Simulation summary

tin platinum telluride (Sn3PtTe8) (P-3m1, No. 164) was studied in PBE+rVV10L (remark: doubtful: it includes the strain energy of another functional's geometry), where its energy of formation equals -0.19 eV per atom.
Within r2SCAN+rVV10, RuCo2NiSi8 (Cm) (+0.75% shear strain between [010] and [001]) is found to have a density of states within about 0.4 eV of the Fermi level of 0.329 states/eV per atom.
CaTiCo10 intermetallic (P6/mmm, No. 191) was studied in PBE (remark: doubtful), where its energy of formation equals 0.07 eV per atom.
Within PET-OMAD-S (machine-learned potential), titanium niobium nitride (Ti2NbN2) (R3m, No. 160) is found to have a bulk modulus of 219 GPa.
Hf2Si2SeS (P4mm) was studied in SCAN, where its bulk modulus equals 118 GPa.
chromium niobium selenide (CrNbSe4) (P-6m2, No. 187) was studied in LDA (remark: doubtful), where its calculated band gap equals 0.00 eV.
ZrTiGe2Se8 (Immm) was studied in MACE-MPA-0 (machine-learned potential), where its lowest optical phonon at the zone centre (negative if imaginary) equals -83.28 cm⁻¹.
pyrargyrite Ag3SbS3 (-2.4% biaxial strain parallel to (0001)) was studied in LDA, where its energy relative to the unstrained cell equals 2.262 meV/atom and its mean in-plane stress, positive in tension equals -0.765 GPa.